Calculated properties

* TaNb11 (space group Immm), (011) surface, ending in Nb over Nb, Nb, Nb, Nb, Nb and Ta and, on the other side, ending in Nb over Nb, Nb, Nb, Nb and Ta: r2SCAN surface energy γ̄ (mean of top and bottom surfaces) 2.55 J m-2, average isotropic surface stress (positive = tensile) 1.7 N/m
* monoclinic ZrO2, Ca–Mg complex (Ca_Zr–Mg_Zr): PBE0 (remark: the host may rearrange around Ca_Zr–Mg_Zr(-1); the host may rearrange around Ca_Zr–Mg_Zr(-2)) E(−2/−1) - E_VBM 1.70 eV
* Hf2In (space group I4/mmm), (101) surface, ending in Hf over In: r2SCAN change in distance of the outermost Hf atoms from the slab midplane on relaxation -0.20 Å
* BaAsSe3 (space group P2_1/c), self-trapped hole polaron: r²SCAN+rVV10 (remark: no self-trapped carrier was found) self-trapping energy EST 0.00 eV
* Zn3B2O6(100) surface (space group P-1), outermost layer half a plane of Zn2O4, subsurface Zn, from the bulk band edges: HSE06 EA 3.44 eV
* Mn2GeO4(110) surface (space group Pnma), outermost layer 2 O, subsurface GeO: r²SCAN+U theoretical band gap at the surface 1.27 eV
* TiAg2F6 (space group P4_2/mnm), F self-interstitial: r²SCAN with HSE06 band edges (remark: further charges may be stable; Its formation energy is below zero at every Fermi level, so either the crystal takes up this defect in bulk, or a competing phase that would limit it isn't listed) ZPL position for electron capture by a center of charge 0 2.58 eV, relaxation energy E_rel (electron capture, initial charge 0) 1.01 eV, average phonon energy for electron capture in charge state 0 48 meV, Huang–Rhys factor S (lower bound, electron capture, q = 0) 21.1, classical energy barrier to non-radiative electron capture by the defect in charge state 0 0.61 eV, PL peak position for radiative electron capture by the 0 charge state 1.57 eV
* VMgAgO4 (space group Pnma), Sr incorporated on the Ag sublattice: r²SCAN with HSE06 band edges (remark: further charges may be stable) spectral width of the emission at T = 300 K (h⁺ capture, initial q = 0) 0.64 eV